{"compound": "S diffusion along the coincidence interface of Cu(111) with Si-terminated 3C-SiC(111)", "system": "surface cell ratio 13:9, misorientation 13.9°, ε1 = -1.4% and ε2 = -1.4% in SiC", "method": "DFT-PBEsol", "remark": "the same calculation in r2SCAN missed its lab check; an idealized interface", "segregation energy relative to the most stable site in bulk Cu (negative = favourable) [eV]": -1.15}
{"compound": "Ge(100)-(2×1):H with one H per dimer atom", "system": "etch step (*Ge)2(*GeH)GeF + HCl(g) → (*Ge)2GeClF + *GeH2 (HCl breaking the Ge-Ge dimer bond), simulation box with 1.28 nm² in-plane area", "method": "RPBE//r2SCAN+rVV10", "remark": "not checked against measurements", "reactant adsorption energy (negative if bound) [eV]": 0.03}
{"compound": "reaction Ti(C2H5)CpCl2* → TiCpCl2* + C2H5* on Al-terminated Al3Ti(110)", "method": "optB88-vdW//rev-vdW-DF2", "remark": "the same calculation in rev-vdW-DF2 missed its lab check; a bond is so stretched that an adsorbate may be little more than its pieces; no saddle was found on the path", "barrier along the proposed path, relative to the adsorbed reactant [eV]": 0.37}
{"compound": "glassy GeS₂", "system": "reaction Ge-S + H2S → Ge-SH + H-S of one molecule with one Ge-S bond, single typical site: bond length 2.26 Å, Ge under attack with 4 S neighbors, departing S with 2 Ge neighbors and a bond angle of 82°", "method": "rev-vdW-DF2 on r2SCAN+rVV10 geometries", "remark": "not checked against measurements; a learned potential made the glass", "encounter complex energy relative to the infinitely separated molecule and glass [eV]": 0.66}
{"compound": "a-InGaO (In:Ga = 2:1)", "system": "O atom (bonded to 3 Ga; 2.66 Å from the defect) at an O vacancy holding two H (charge +2; as one H on metal and a hydroxyl; the missing O was bonded to 2 In and 2 Ga; nearest metals Ga at 1.8 Å, Ga at 1.9 Å, In at 2.7 Å, In at 3.2 Å and Ga at 3.5 Å)", "method": "DFT (r2SCAN)", "remark": "not checked against measurements; a learned potential made the glass; includes a lasting rearrangement of the glass; without the cell's charged background, about 0.2 eV higher per unit of positive charge; with the core hole its sign may differ", "initial-state O 1s core-level binding energy shift relative to the O average in the defect-free film [eV]": 0.58, "defect-induced initial-state shift in the O 1s binding energy of the same atom [eV]": 0.16}
{"compound": "NH₃-assisted Ge-Si hydrolysis step in aqueous etching of SiGe (modeled by the GeH(SiH₃)₂-SiH₃ cluster)", "system": "1 M etchant, 3 more waters treated explicitly, direct channel with no intermediate adduct, distinct from the lowest-lying path found", "method": "ωB97M-V/C-PCM//B3LYP-D4", "remark": "this method missed its lab check; ωB97M-V's barriers for Ge and SiGe are far above those from measured etch rates", "maximum Gibbs energy rise from the reactants or any minimum to a later transition state at 25 °C [kJ mol⁻¹]": 191.9}
{"compound": "aqueous-phase scission of the aluminum–oxygen bond in Al(OH)₂(H₂O)-OAl(OH)₂(H₂O) (a molecular model for Al₂O₃) by the H₂PO₄⁻ ion", "system": "3 additional explicit H₂O, etchant at 1 mol L⁻¹, path starting with binding of the new group at the metal center", "method": "ωB97M-V/SMD//B3LYP-D4", "remark": "this method missed its lab check; includes the metal's uptake of water; the metal may hold too few waters; forms with a further bridge, which can be much lower, were left out", "G(reactant complex) − G(separated reactants) at 25 °C [kJ mol⁻¹]": -26.2, "G(TS1) − G(separated reactants) for Al–O bond formation with H transfer at 25 °C [kJ mol⁻¹]": -10.2, "ΔG(separated reactants → intermediate) at 25 °C, with the bond still intact and a new ligand other than water on the metal [kJ mol⁻¹]": -55.5, "free energy of the second transition state (Al–O bond breaking) relative to the isolated reactants at 25 °C [kJ mol⁻¹]": -21.8, "Gibbs free energy of the product complex relative to the separated reactants at 25 °C [kJ mol⁻¹]": -43.1}
{"compound": "MFM capacitor at 0 V (ferroelectric: Pca21 HfO₂ (111), both electrodes: Ag (111))", "system": "6 cation planes thick, fcc Ag strained to fit the film, abrupt single-domain model, polarization counted from cubic fluorite, at the interface that the polarization points toward", "method": "r2SCAN+rVV10", "remark": "not checked against measurements; the electrode is strained by up to 7.0%; an electrode reconstructed", "d(outermost film cations–first electrode plane) [Å]": 3.36, "buckling of the first electrode layer [Å]": 1.89, "Bader charge per unit area of the electrode half nearer the interface [e/nm²]": -0.62, "mean Bader charge on the outermost oxygen atoms of the film [e]": -1.31, "max. height of film O above the film's terminating cation layer [Å]": 0.87}